Crystal	Space group	Functional	Remark	Result	experimental value
tetragonal Ca5Ni16H19	P4/mmm, tetragonal	DFT-r2SCAN	-	largest site-resolved magnetic moment 0.86 Bohr magnetons; magnetisation μ_0M 0.20 T; abs((N_↑ − N_↓)/(N_↑ + N_↓)) at E_F 43 %; energy gain of the FM state over the most stable alternative spin configuration 85 meV per magnetic atom	-
monoclinic MgFe4O7	C2/c, monoclinic	DFT-HSE06	-	largest site-resolved magnetic moment 3.76 Bohr magnetons; magnetisation μ_0M 0.00 T; energy gain of the FM state over the most stable alternative spin configuration -233 meV per magnetic atom	-
Mg7NiMn6O14	R-3	r2SCAN+U	-	largest site-resolved magnetic moment 4.23 Bohr magnetons; energy gain of the FM state over the most stable alternative spin configuration -55 meV per magnetic atom	-
orthorhombic Mn2Co3Si	Cmmm, orthorhombic	DFT-r2SCAN	-	largest site-resolved magnetic moment 3.30 Bohr magnetons; magnetisation μ_0M 1.59 T; abs((N_↑ − N_↓)/(N_↑ + N_↓)) at E_F 71 %; energy gain of the FM state over the most stable alternative spin configuration 41 meV per magnetic atom	-
rhombohedral Mg2Mn3O8	R-3m, rhombohedral	DFT-HSE06	the magnetic order is undecided	largest site-resolved magnetic moment 2.65 Bohr magnetons; magnetisation μ_0M 0.00 T; energy gain of the FM state over the most stable alternative spin configuration 0.0 meV per magnetic atom	-
orthorhombic Y4Mg4Co7Ir	Cmm2, orthorhombic	DFT-PBEsol	the magnetic order is undecided	largest site-resolved magnetic moment 1.38 Bohr magnetons; magnetisation μ_0M 0.34 T; abs((N_↑ − N_↓)/(N_↑ + N_↓)) at E_F 40 %; energy gain of the FM state over the most stable alternative spin configuration 1 meV per magnetic atom	-
Cu3Fe8AlO16	P-4m2	r2SCAN+U	the magnetic order is undecided	largest site-resolved magnetic moment 3.97 Bohr magnetons; magnetisation μ_0M 0.39 T; energy gain of the FM state over the most stable alternative spin configuration -37 meV per magnetic atom	-
TaFe6P4	P-6m2	DFT-r2SCAN	-	largest site-resolved magnetic moment 2.06 Bohr magnetons; magnetisation μ_0M 0.00 T; abs((N_↑ − N_↓)/(N_↑ + N_↓)) at E_F 0.00 %	-
orthorhombic RbBaBi2MnFe3O10	Pmm2, orthorhombic	DFT-r2SCAN	-	largest site-resolved magnetic moment 3.67 Bohr magnetons; magnetisation μ_0M 0.00 T; energy gain of the FM state over the most stable alternative spin configuration -288.6 meV per magnetic atom	-
orthorhombic YMoO3	Pnma, orthorhombic	DFT-r2SCAN	-	largest site-resolved magnetic moment 1.50 Bohr magnetons; magnetisation μ_0M 0.00 T; energy gain of the FM state over the most stable alternative spin configuration -156 meV per magnetic atom	-
monoclinic MgNiFeGaO5	Cm, monoclinic	r2SCAN+U	-	largest site-resolved magnetic moment 3.66 Bohr magnetons; magnetisation μ_0M 0.25 T; energy gain of the FM state over the most stable alternative spin configuration -132 meV per magnetic atom	-
hexagonal FeInO3	P63/mmc, hexagonal	r2SCAN+U+rVV10	-	largest site-resolved magnetic moment 3.83 Bohr magnetons; magnetisation μ_0M 0.00 T; energy gain of the FM state over the most stable alternative spin configuration -194 meV per magnetic atom	-
orthorhombic NiSnO3	Pmn21, orthorhombic	r2SCAN+U+rVV10	-	largest site-resolved magnetic moment 1.66 Bohr magnetons; magnetisation μ_0M 0.00 T; energy gain of the FM state over the most stable alternative spin configuration -87 meV per magnetic atom	-
tetragonal Y2Fe2O5F2	I41/amd, tetragonal	DFT-r2SCAN	-	largest site-resolved magnetic moment 3.82 Bohr magnetons; magnetisation μ_0M 0.00 T; energy gain of the FM state over the most stable alternative spin configuration -197 meV per magnetic atom	-
Co2Ru5	C2/m	DFT-r2SCAN	the magnetic order is undecided	largest site-resolved magnetic moment 2.07 Bohr magnetons; magnetisation μ_0M 0.51 T; abs((N_↑ − N_↓)/(N_↑ + N_↓)) at E_F 21 %; energy gain of the FM state over the most stable alternative spin configuration 1 meV per magnetic atom	-
CuFe3O6	Ia-3	r2SCAN+U	the magnetic order is undecided	largest site-resolved magnetic moment 3.93 Bohr magnetons; magnetisation μ_0M 0.00 T	-
EuPtTiTe5	C2/m	DFT-r2SCAN	the magnetic order is undecided	largest site-resolved magnetic moment 6.79 Bohr magnetons; magnetisation μ_0M 0.32 T; abs((N_↑ − N_↓)/(N_↑ + N_↓)) at E_F 68 %; energy gain of the FM state over the most stable alternative spin configuration 0.0 meV per magnetic atom	-
orthorhombic CoBr2	Pnnm, orthorhombic	r2SCAN+rVV10	-	largest site-resolved magnetic moment 2.53 Bohr magnetons; magnetisation μ_0M 0.00 T; energy gain of the FM state over the most stable alternative spin configuration -59 meV per magnetic atom	CoBr2 (P-3m1): ordered moment 2.86 μB (for Co, 4.2 K)
tetragonal PaMoO4	I41md, tetragonal	DFT-r2SCAN	-	largest site-resolved magnetic moment 1.56 Bohr magnetons; magnetisation μ_0M 0.00 T; energy gain of the FM state over the most stable alternative spin configuration -40 meV per magnetic atom	-
monoclinic Ba2CrMnRu2H12	Pc, monoclinic	r2SCANh	the magnetic order is undecided	largest site-resolved magnetic moment 3.80 Bohr magnetons; magnetisation μ_0M 0.00 T; energy gain of the FM state over the most stable alternative spin configuration -28 meV per magnetic atom	-
triclinic VGaSi2	P-1, triclinic	DFT-r2SCAN	the magnetic order is undecided	largest site-resolved magnetic moment 0.05 Bohr magnetons; magnetisation μ_0M 0.01 T; abs((N_↑ − N_↓)/(N_↑ + N_↓)) at E_F 2 %; energy gain of the FM state over the most stable alternative spin configuration 0.0 meV per magnetic atom	-
orthorhombic Cr2Bi3	Immm, orthorhombic	r2SCAN+rVV10	-	largest site-resolved magnetic moment 3.41 Bohr magnetons; magnetisation μ_0M 0.00 T; abs((N_↑ − N_↓)/(N_↑ + N_↓)) at E_F 0.00 %; energy gain of the FM state over the most stable alternative spin configuration -310 meV per magnetic atom	-
triclinic Cu4ZrO4	P1, triclinic	DFT-r2SCAN	-	largest site-resolved magnetic moment 0.60 Bohr magnetons; magnetisation μ_0M 0.00 T; abs((N_↑ − N_↓)/(N_↑ + N_↓)) at E_F 0.00 %; energy gain of the FM state over the most stable alternative spin configuration -43 meV per magnetic atom	-
trigonal MgNpTiO6	P-31c, trigonal	DFT-r2SCAN	-	largest site-resolved magnetic moment 1.04 Bohr magnetons; magnetisation μ_0M 0.00 T; energy gain of the FM state over the most stable alternative spin configuration -1.6 meV per magnetic atom	-